DFT results

Task: estimate the PBEsol result for the Ta adatom on single-layer 1T-HfS2 (remark: the same calculation in r2SCAN+rVV10 missed its lab check on metal adatoms).
Answer: adsorption energy referenced to the isolated gas-phase atom (negative if bound) -6.349 eV

Task: estimate the r2SCAN+rVV10 result for a shorted capacitor of tetragonal (P4mm) PbZr0.5Ti0.5O3 (001) between Ni(001) electrodes (17 cation planes thick, ending in (Zr,Ti)O2, ordered alloy, fcc Ni strained to fit the film, abrupt single-domain model, at the interface that the polarization points away from) (remark: not checked against measurements).
Answer: vertical distance between the outermost film cations and the electrode's surface plane 2.26 Å, buckling of the first electrode layer 0.53 Å, Q_Bader/A of the electrode's nearer half 2.31 e/nm², mean magnetic moment in the electrode's first plane 0.82 μB, average net Bader charge of the outermost O in the film -1.23 e and height of the film's outermost O atom relative to its last cation plane 0.29 Å

Task: estimate the r2SCAN result for an In atom (with a share of the trapped electrons; neighbours O at 2.19, 2.24, 2.28 and 2.38 Å; nearest metal In at 2.81 Å; 2.91 Å from the defect) at interstitial H (charge -1; as a hydroxyl; nearest metals Zn at 2.4 Å, In at 2.6 Å, In at 2.9 Å, In at 3.0 Å and In at 3.0 Å) in amorphous In-Zn-O with In:Zn = 5:1 (remark: not checked against measurements; a learned potential made the glass; the structure isn't a minimum in HSE06; it may ionize in a larger cell; metals trap two of the electrons, and in HSE06 such forms are almost never as stable as charge +1; includes a lasting rearrangement of the glass; without the cell's charged background, about 0.2 eV higher per unit of positive charge; with the core hole its sign may differ).
Answer: initial-state ΔBE(In 1s) vs. the In mean in the defect-free film 0.63 eV and In 1s BE shift (initial state only, same atom, defective minus pristine) 0.15 eV

Task: estimate the HISS result for Fe on Hf's site in HfZrO4 (space group Pc) (net spin 4 μB at charge +2 and 5 μB at charge +1, in a metastable form at charge +1) (remark: the same atoms are lower as another defect; a lower electronic state was found; such values missed their lab check).
Answer: reorganization energy in charge state +2, from the optimized geometry of charge state +1 0.93 eV, mean number of phonons emitted (Huang–Rhys factor) on relaxing in charge state +2 from the charge +1 geometry 22, energy of the effective phonon mode at charge +2, 1D configuration coordinate for the +2/+1 transition 35 meV, reorganization energy in charge state +1, from the optimized geometry of charge state +2 1.58 eV, mean number of phonons emitted (Huang–Rhys factor) on relaxing in charge state +1 from the charge +2 geometry 37 and energy of the effective phonon mode at charge +1, 1D configuration coordinate for the +2/+1 transition 38 meV

Task: estimate the r2SCAN result for Cu-site Na neighboring the H interstitial in cuprite red copper oxide (charge +1) (remark: such values missed their lab check, which had only other elements).
Answer: initial-state ΔEB(Cu 2p), defective minus perfect crystal, for a single atom 3.3 Å from the defect centre (lower signed value of 2 site types there) 0.31 eV, Cu 2p BE(defective) − BE(pristine), initial state only, single atom, higher-valued of 2 kinds of site at 3.3 Å from the defect centre 0.51 eV, Cu 2p initial-state CLS (binding-energy scale, perfect-crystal reference) of one atom at a distance of 3.7 Å from the defect centre -0.17 eV, Cu 2p initial-state CLS (binding-energy scale, perfect-crystal reference) of one atom at a distance of 3.9 Å from the defect centre 0.55 eV, Cu 2p initial-state CLS (binding-energy scale, perfect-crystal reference) of one atom at a distance of 4.1 Å from the defect centre 0.64 eV and mean Cu 2p BE shift vs. defect-free bulk in the initial-state approximation (2 atoms 4.9 Å from the defect centre, lower-valued of 2 groups at this distance) 0.58 eV

Q: What does r2SCAN+rVV10 give for polar orthorhombic HfO2 (space group 29) with cation-site Sr at 6.25% and compensating O vacancies on 3.12% of the O sublattice ((111) film at +2% biaxial strain, one quasi-random Hf30Sr2O62 cell, lowest unconstrained path found for polarization reversal in 32 formula units) (remark: the polar phase is strongly distorted; the saddle is unconfirmed)?
A: The volume per cation site (TS) is 34.28 Å³ and the theoretical band gap (at the transition state) is 4.5 eV.

Task: estimate the PBE0-D3(BJ)//ωB97X-D3(BJ) result for the reactant complex of the gas-phase insertion WBr5 + SiCl2 → W(SiBrCl2)Br4 (doublet) (remark: not checked against measurements; strong spin-orbit coupling is left out).
Answer: enthalpy at 298 K with respect to the infinitely separated reactants -63.0 kJ/mol

Task: estimate the r2SCAN result for an O atom (bonded to 2 In and 2 Zn at 1.99 to 2.16 Å) (the higher in coupling of 2 such) in amorphous In-Zn-O with In:Zn = 1:2 (defect-free, quenched sample 3) (remark: such values missed their lab check; a learned potential made the glass).
Answer: nuclear quadrupole coupling constant C_Q of ¹⁷O 2.42 MHz and EFG asymmetry parameter η 0.47

Q: What does transition-state theory on PBEsol give for an isolated V adatom on the bare Si–O–Si-reconstructed α-quartz SiO2(0001) slab (remark: the same calculation in r2SCAN+rVV10 missed its lab check on barriers; the search for paths was incomplete; a saddle lies slightly off the traced path; the prefactor is assumed, and may be tenfold off)?
A: The hopping rate per path in the second easiest direction at 25 °C is 2.1e+08 s⁻¹, the hopping rate per path in the second easiest direction at 100 °C is 2.1e+09 s⁻¹, the hopping rate per path in the second easiest direction at 250 °C is 3.1e+10 s⁻¹ and the hopping rate per path in the second easiest direction at 400 °C is 1.5e+11 s⁻¹.

Task: estimate the r2SCAN+rVV10 result for the band of the antisymmetric C-H stretch of CH2 bonded to C and Ru (one mode per cell) at the reacting site after the step Pt(MeCp)Me3 → C9H15Pt* + H* (Pt(MeCp)Me3 dissociates at a C-H bond of the ring's methyl) on clean Ru(0001) (1.0 nm² cell) (remark: such values missed their lab check in r2SCAN+rVV10; the product may have lower forms).
Answer: harmonic wavenumber 3117 cm^-1, fundamental frequency in the Morse oscillator model 2984 cm^-1 and harmonic wavenumber after deuteration (H → D) 2316 cm^-1

Q: What does r2SCAN on r2SCAN+rVV10 geometries give for the reaction Si-C + HBr → Si-Br + H-C of one molecule with one Si-C bond in CH2-bridged OSG (SiCOH) with CH2 at 25% of the bridging sites (modeled as Si32C16O48H32) (at one 1.87 Å bond picked for a low transition state, with the attacked Si bonded to 2 O and 2 C, and the leaving C to 2 H and 2 Si at angles of 108°, 108° and 120° to the bond) (remark: not checked against measurements; the glass is a bond-switching model)?
A: The energy of the molecular precursor state relative to the gas-phase molecule plus the empty glass is 0.11 eV.

Q: What does r2SCAN+rVV10 on rev-vdW-DF2 geometries give for an ordered monolayer of the sulfonic acid C6H6O3S (R-SO3H → RSO3* + ½ H2, R = phenyl) on clean Al(111) (3.63 molecules per nm², 1 per cell) (remark: not checked against measurements)?
A: The work function of the bare surface is 4.17 eV.

Task: estimate the PBEsol result for cadmium(II) telluride (CdTe) (space group F-43m, no. 216) (in biaxial tension in (111), equal strains in the plane, free along its normal) (remark: past the first instability in r2SCAN).
Answer: mean in-plane Cauchy stress at a biaxial strain of 16% 6.66 GPa, mean in-plane Cauchy stress at a biaxial strain of 18% 6.81 GPa, mean in-plane Cauchy stress at a biaxial strain of 20% 6.87 GPa, mean in-plane Cauchy stress at a biaxial strain of 22% 6.84 GPa, mean in-plane Cauchy stress at a biaxial strain of 24% 6.75 GPa and mean in-plane Cauchy stress at a biaxial strain of 26% 6.60 GPa

Q: What does RPBE on r2SCAN geometries give for silicon interstitial in amorphous Cu50Zr50 (relaxed from the largest voids, mean over sites) (remark: the same calculation in r2SCAN missed its lab check; a learned potential made the glass; single hops understate the barrier to diffusion)?
A: The minimum migration energy for one hop is 0.83 eV.

Task: estimate the PBEsol result for Li/Ta co-substituted wurtzite GaN with cation-site fractions of 16.7% Li and 16.7% Ta (stress-free, one quasi-random Ga32Li8Ta8N48 cell, uniform polarization reversal through the layered hexagonal structure) (remark: not checked against measurements).
Answer: polarization switching barrier 159.2 meV per formula unit, E_reversed − E_initial (dopants fixed in place) -5.5 meV per formula unit and Psp (half the switching charge along c) 115.9 μC/cm²

Q: What does DD-RSH-CAM give for Al-site Mo in Al8SbAs7 (space group F-43m, no. 216) (an ordered alloy, on the 16e site with 3 As + 1 Sb neighbours at a mean 2.49 Å) (remark: less sure for a partly filled d or f shell)?
A: The (+/0) CTL above the VBM is 0.95 eV, the (+/0) CTL below the CBM is 0.84 eV, the (0/−) CTL above the VBM is 1.66 eV and the (0/−) CTL below the CBM is 0.12 eV.

Task: estimate the RPBE//PBE0-D3(BJ) result for the gas-phase reaction HfI3 → HfI2 + I (remark: not checked against measurements).
Answer: enthalpy change for the reaction at 298 K 328.8 kJ/mol

Q: What does HSE06 on r2SCAN geometries give for an O atom (bonded to 1 Ga and 3 Zn; 2.98 Å from the defect) at an O vacancy holding two H (charge 0; as two H on metals; the missing O was bonded to 2 Ga and 1 Zn; nearest metals Zn at 1.7 Å, Ga at 2.3 Å, Ga at 2.3 Å, Zn at 3.4 Å and Ga at 3.4 Å) in amorphous Ga-Zn-O with Ga:Zn = 1:2 (remark: such values missed their lab check; a learned potential made the glass)?
A: The nuclear quadrupole coupling constant C_Q of ¹⁷O is 2.72 MHz.

Q: What does r2SCAN give for an O atom (bonded to 1 In, 1 Ga and 1 Zn at 1.86 to 2.13 Å) in amorphous 1:3:2 indium-gallium-zinc oxide (defect-free, quenched sample 6) (remark: such values missed their lab check; a learned potential made the glass; the sign means little, as η is near 1)?
A: The nuclear quadrupole coupling constant C_Q of ¹⁷O is 4.39 MHz and the EFG asymmetry parameter η is 0.92.

Task: estimate the r2SCAN result for a Ge vacancy near the relaxed Si0.25Ge0.75(001)/SiO2 interface (9.0 Å into the Si0.25Ge0.75 from interface 2, at a site bonded to 3 Ge + 1 Si) (remark: one site in one model; not converged with the cell's size; the same calculation in HSE06 missed its lab check).
Answer: effective U for charge state -3 0.34 eV

Task: estimate the r2SCAN+rVV10 result for zinc blende Al0.67Sc0.33N with Mg on 8.33% of the cation sites and Si on 8.33% of the cation sites (stress-free, one quasi-random Al24Sc16Si4Mg4N48 cell) (remark: not checked against measurements).
Answer: energy referenced to the wurtzite polymorph 88.5 meV per formula unit

Q: What does HSE06 on r2SCAN geometries give for an O atom (bonded to 1 Ga and 3 Zn; 2.71 Å from the defect) at interstitial H (charge -1; as H on metal; nearest metals Zn at 1.7 Å, Zn at 1.8 Å, Zn at 2.9 Å, Zn at 3.0 Å and Ga at 3.1 Å) in amorphous Ga-Zn-O with Ga:Zn = 1:5 (remark: such values missed their lab check; a learned potential made the glass; usually not the lowest form at this charge)?
A: The nuclear quadrupole coupling constant C_Q of ¹⁷O is 3.43 MHz.

Q: What does HSE06 give for Ga-site B neighboring the H interstitial in gallium monoarsenide (GaAs) (charge 0, spin 1/2, about C3v symmetry, nucleus: Ga with 4 As at 2.45 to 2.46 Å, 10.49 Å from the atom with the most spin, mean of 3 alike) (remark: the isotropic part lacks core polarization)?
A: The ⁶⁹Ga isotropic hyperfine coupling is 5.90 MHz and the axial hyperfine coupling constant b of ⁶⁹Ga (with A∥ = a + 2b) is 0.14 MHz.

Q: What does r2SCAN give for CuI (space group F-43m) (in shear on (111) along [-1-12], other stresses relaxed)?
A: The d(Cu–I) of the most stretched bond at shear strain γ = 0% is 2.604 Å, the d(Cu–I) of the most stretched bond at shear strain γ = 1.4% is 2.604 Å, the d(Cu–I) of the most stretched bond at shear strain γ = 3.5% is 2.606 Å, the d(Cu–I) of the most stretched bond at shear strain γ = 7% is 2.609 Å, the d(Cu–I) of the most stretched bond at shear strain γ = 10.5% is 2.616 Å and the d(Cu–I) of the most stretched bond at shear strain γ = 14% is 2.626 Å.